DFT results

According to r2SCAN with independent particles and HSE06's gap, where absorption reaches 1 per μm, Hf3ZrO4Se4 (space group R3) (remark: by direct transitions alone, 0.72 eV above the indirect gap) has an optical absorption edge taken at α = 1 μm⁻¹ of 3.81 eV. At the r2SCAN with independent particles and HSE06's gap, where absorption reaches 1 per μm level, B₃AsSe₆ (space group No. 157) (remark: by direct transitions alone, 0.43 eV above the indirect gap) shows an optical absorption edge taken at α = 1 μm⁻¹ of 1.83 eV. At the PBEsol with independent particles and HSE06's gap, where absorption reaches 1 per μm level, K4MgMoN4 (space group I222) (gap: HSE06, wavelength: 589, thickness: 500) (remark: by direct transitions alone, 0.11 eV above the indirect gap) shows an optical absorption edge taken at α = 1 μm⁻¹ of 3.21 eV. At the r2SCAN with independent particles and r2SCAN's gap, where absorption reaches 1 per μm level, ZnIn2S4 (space group P3m1) shows an optical absorption edge taken at α = 1 μm⁻¹ of 1.17 eV. At the r2SCAN+rVV10 with independent particles and HSE06's gap, where absorption reaches 1 per μm level, Cd₂CSe₂Br₄ (space group No. 10) (remark: by direct transitions alone, 1.02 eV above the indirect gap) shows an optical absorption edge taken at α = 1 μm⁻¹ of 3.29 eV. According to an independent-particle absorption spectrum (r2SCAN, shifted to HSE06's gap), In3SnPS3 (space group P3m1) (remark: by direct transitions alone, 0.07 eV above the indirect gap) has an optical absorption edge taken at α = 1 μm⁻¹ of 1.16 eV. According to r2SCAN+rVV10 with independent particles and r2SCAN+rVV10's gap, where absorption reaches 1 per μm, KMgSiP₂ (space group No. 12) has an optical absorption edge taken at α = 1 μm⁻¹ of 1.53 eV. At the r2SCAN+D4 with independent particles and r2SCAN+D4's gap, where absorption reaches 1 per μm level, CdAs₂ (space group No. 33) shows an optical absorption edge taken at α = 1 μm⁻¹ of 1.42 eV. At the r2SCAN+rVV10 with independent particles and G0W0's gap, where absorption reaches 1 per μm level, CaLa2GeI4 (space group P-3m1) (gap: G0W0, wavelength: 1064, thickness: 500) (remark: by direct transitions alone, 0.06 eV above the indirect gap) shows an optical absorption edge taken at α = 1 μm⁻¹ of 0.88 eV. At the r2SCAN+rVV10 with independent particles and G0W0's gap, where absorption reaches 1 per μm level, BaThTe4 (space group P21) (gap: G0W0, wavelength: 1064, thickness: 500) (remark: by direct transitions alone, 0.54 eV above the indirect gap) shows an optical absorption edge taken at α = 1 μm⁻¹ of 0.93 eV. At the an independent-particle absorption spectrum (r2SCAN, shifted to HSE06's gap) level, Cs₂VOCl₅ (space group No. 107) (remark: by direct transitions alone, 0.24 eV above the indirect gap) shows an optical absorption edge taken at α = 1 μm⁻¹ of 2.31 eV. According to r2SCAN+rVV10 with independent particles and HSE06's gap, where absorption reaches 1 per μm, 2H-SiC (remark: by direct transitions alone, 2.56 eV above the indirect gap) has an optical absorption edge taken at α = 1 μm⁻¹ of 5.72 eV. According to r2SCAN+rVV10 with independent particles and HSE06's gap, where absorption reaches 1 per μm, KBaAs (space group F-43m) (gap: HSE06, wavelength: 589, thickness: 500) (remark: by direct transitions alone, 0.45 eV above the indirect gap) has an optical absorption edge taken at α = 1 μm⁻¹ of 2.03 eV. According to r2SCAN+rVV10 with independent particles and HSE06's gap, where absorption reaches 1 per μm, hexagonal InGaO₃ (remark: by direct transitions alone, 0.26 eV above the indirect gap) has an optical absorption edge taken at α = 1 μm⁻¹ of 3.61 eV. At the r2SCAN with independent particles and HSE06's gap, where absorption reaches 1 per μm level, ZnTi₃Nb₂O₁₂ (space group No. 65) (remark: 0.50 eV above the gap) shows an optical absorption edge taken at α = 1 μm⁻¹ of 3.91 eV. At the r2SCAN+D4 with independent particles and HSE06's gap, where absorption reaches 1 per μm level, NbOBr2 (space group C2) (gap: HSE06, wavelength: 473, thickness: 500) (remark: by direct transitions alone, 0.31 eV above the indirect gap) shows an optical absorption edge taken at α = 1 μm⁻¹ of 2.12 eV. According to r2SCAN+rVV10 with independent particles and HSE06's gap, where absorption reaches 1 per μm, AgSrTeF (space group P4/nmm) has an optical absorption edge taken at α = 1 μm⁻¹ of 2.34 eV. According to an independent-particle absorption spectrum (r2SCAN+D4, shifted to HSE06's gap), SbSCl (space group No. 6) (remark: by direct transitions alone, 0.21 eV above the indirect gap) has an optical absorption edge taken at α = 1 μm⁻¹ of 2.87 eV. At the r2SCAN with independent particles and HSE06's gap, where absorption reaches 1 per μm level, Ba₃Ti₂O₇ (space group No. 139) (remark: by direct transitions alone, 0.09 eV above the indirect gap) shows an optical absorption edge taken at α = 1 μm⁻¹ of 3.48 eV. According to r2SCAN with independent particles and HSE06's gap, where absorption reaches 1 per μm, CsLuO₂ (space group No. 122) (gap: HSE06, wavelength: 589, thickness: 500) has an optical absorption edge taken at α = 1 μm⁻¹ of 5.57 eV. At the r2SCAN+rVV10 with independent particles and HSE06's gap, where absorption reaches 1 per μm level, CdInBr₃ (space group No. 62) (remark: by direct transitions alone, 0.45 eV above the indirect gap) shows an optical absorption edge taken at α = 1 μm⁻¹ of 3.12 eV. At the r2SCAN+rVV10 with independent particles and HSE06's gap, where absorption reaches 1 per μm level, SrTiCl₆ (space group No. 2) (remark: by direct transitions alone, 0.02 eV above the indirect gap) shows an optical absorption edge taken at α = 1 μm⁻¹ of 3.57 eV. At the an independent-particle absorption spectrum (r2SCAN, shifted to HSE06's gap) level, BaGeTeS (space group No. 31) (remark: by direct transitions alone, 0.08 eV above the indirect gap) shows an optical absorption edge taken at α = 1 μm⁻¹ of 1.35 eV. At the r2SCAN+rVV10 with independent particles and HSE06's gap, where absorption reaches 1 per μm level, Cs₂BeGeSe₄ (space group No. 70) (remark: by direct transitions alone, 0.32 eV above the indirect gap) shows an optical absorption edge taken at α = 1 μm⁻¹ of 3.21 eV.